r2SCAN predicts that the 99Ru Mössbauer parameters of CuRuO₅As in P1̄ has an average isomer shift relative to Ru metal of -0.57 mm/s.
r2SCAN predicts that Pt₂YGe₂ in C2/m has a main component V_zz of the EFG tensor at Pt of 4.33 ×10²¹ V/m² and an asymmetry parameter η of the Pt EFG tensor of 0.04.
r2SCAN+SOC predicts that GaFeSc₂ in P4/mmm has a magnetic anisotropy constant K of -0.37 MJ/m³ and an E_MCA of -0.16 meV per magnetic atom.
r2SCAN gives SnCa₄P in P4/mmm a bare plasma frequency ω_pl of 1.25 eV, a root mean square (RMS) electron velocity on the Fermi surface of 3.08 ×10⁵ m/s, a resistivity–mean free path product (ρλ) of 102 ×10⁻¹⁶ Ω m², a plasma frequency along the direction where it is lowest of 1.24 eV, a largest intraband plasma frequency of 1.27 eV and a resistivity–mean free path product along the best axis of 96.7 ×10⁻¹⁶ Ω m².
r2SCAN+rVV10 with HSE06 band edges gives R-3m Ge4As2Te7(0001) on R-3 ZnGeO3(0001) a ΔE_v (Ge₄As₂Te₇ relative to ZnGeO₃) of 2.16 eV and a ΔE_c (Ge₄As₂Te₇ relative to ZnGeO₃) of -2.16 eV.
r2SCAN with HSE06 band edges predicts that a nitrogen self-interstitial in Al₂GaN₃ in Cc (remark: further charges may be stable) has a (+2/+3) charge transition level above the VBM of 0.22 eV.
r2SCAN predicts that ordered Ba₀.₇₅Sr₀.₂₅ in Cmcm has an electronic density of states at the Fermi level N(E_F) of 0.89 per eV per atom and a γ_band of 2.09 mJ/(mol K²).
r2SCAN predicts that the 197Au Mössbauer parameters of AuAg₃Pt₃ in P6₃/m has a QS(Au) of 0.81 mm/s, a main component V_zz of the EFG tensor at Au of 7.63 ×10²¹ V/m² and an asymmetry parameter η of the Au EFG tensor of 0.00.